Calculated properties

r2SCAN+SOC predicts that the (001) surface of Ir2In5 (space group C2/c) (3.8 Å film) has a density of states N(E) averaged over approximately EF ± 0.2 eV of 0.562 states/eV per atom.

r²SCAN predicts that the V6Mo2Mn(010) surface (space group C2/m) (4.3 Å slab) has a density of states N(E) averaged over approximately EF ± 0.2 eV of 1.504 states/eV per atom.